Simulation summary

Pb2MgSbP (#36) | PBEsol (remark: doubtful: the gap is so narrow that the bands may be inverted) | hole mass (harmonic mean over directions): 0.141 m_e
Hf9Ta2NbO3 (#164), under uniaxial strain of -2.25% in the [0001] direction, other dimensions fixed | r²SCAN | density of states within about 0.4 eV of the Fermi level: 0.545 states/eV per atom | energy relative to the unstrained cell: 9.506 meV/atom | uniaxial stress, positive in tension: -7.699 GPa
Zr2V4TaMoGe4 (#107) | N12 | density of states within about 0.4 eV of the Fermi level: 0.568 states/eV per atom
Ge4Si7C (#156), ε_biax = +1.5% in the (0001) plane, all other strains zero | PBEsol | energy relative to the unstrained cell: 5.611 meV/atom | mean in-plane stress, positive in tension: 3.085 GPa
WIr5Al4 (#123) | PET-OMat-S (machine-learned potential) | bulk modulus: 248 GPa
Cs2CrClBr5 (I4mm) | r²SCAN | volume: 33 Å³ per atom
cubic SrSnO3 (Pm-3m), +3% biaxial strain in the (111) plane | SG4 | hole mass (harmonic mean over directions): 1.110 m_e | energy relative to the unstrained cell: 20.36 meV/atom | mean in-plane stress, positive in tension: 8.058 GPa
Mn2Fe3Pd2Ni3 (P4/mmm), on the lattice of Mn2Fe3Co2Ni3 | PBEsol | density of states within about 0.2 eV of the Fermi level: 1.143 states/eV per atom | spin polarisation near the Fermi level: 21.73 % | largest spin moment on one atom: 2.438 μB